AgAu2Mg2Sc2Zn in P-4m2 by GGA-PBEsol => bulk modulus 94 GPa
HfO12Sn3Zn4 in P-1 by MACE-MPA-0 (machine-learned potential) => bulk modulus 175 GPa
CaLaZn in I4mm by HSE => bulk modulus 28 GPa
Ni10SiGe in P-1 by GGA-PBEsol => bulk modulus 230 GPa
WNb3SSe7 in P3m1 by rVV10 => bulk modulus 47 GPa
BaSrZn in P4/mmm by PET-MAD-S 1.6 (machine-learned potential) => bulk modulus 16 GPa
ordered Zn0.25Cd0.75Se0.25S0.5Te0.25 in Cm by Stillinger-Weber (force field) => bulk modulus 61 GPa
Ti3Zn in Pm-3n by GGA-PBEsol => bulk modulus 123 GPa
IrNb3Pt2 in P4/mmm by HSE => bulk modulus 264 GPa
Br3ClF4KRb3 in Amm2 by GGA-PBEsol => bulk modulus 21 GPa
CGeW2 in P63/mmc by PET-OMat-S (machine-learned potential) => bulk modulus 231 GPa
C3HfNbTa in Imm2 by GGA-PBEsol => bulk modulus 305 GPa
Y5ScN6 in C2/m by PET-MAD-S 1.6 (machine-learned potential) => bulk modulus 150 GPa
ordered Mg0.2Hg0.2Zn0.6S in R3m by PET-OMat-S+D3(BJ) (machine-learned potential) => bulk modulus 67 GPa
BCr2In in P63/mmc by PET-OMat-S (machine-learned potential) => bulk modulus 122 GPa
TiB3N4 in Pm by GGA-PBEsol => bulk modulus 258 GPa
ordered Cs0.5K0.5HI2 in I422 by DFT-LDA => bulk modulus 14 GPa
Ag5Hf6Zn in Cmm2 by PET-OMat-S (machine-learned potential) => bulk modulus 112 GPa
ordered SnS0.2Se0.6Te0.2 in R3m by PET-OMAD-S (machine-learned potential) => bulk modulus 53 GPa
AgAs2Ga3Se2 in P-4m2 by PET-OMAD-S (machine-learned potential) => bulk modulus 61 GPa
AgCaGaLa in F-43m by GGA-PBEsol => bulk modulus 53 GPa
B4Ni3Rh3Sc2 in Cmmm by GGA-PBEsol => bulk modulus 230 GPa
Mo3S5Se3Ti in P3m1 by rVV10 => bulk modulus 48 GPa
ordered Cd0.4Hg0.6Te in R3m by Stillinger-Weber (force field) => bulk modulus 42 GPa